First-principles data

According to rev-vdW-DF2, tin-site lead (Pb_{Sn}) (site 3 of 3) in As6 Bi2 Sn3 (space group #8) (1 in 9) (remark: doubtful: it includes the strain energy of another functional's geometry) has a substitution energy E_sub of 0.06 eV.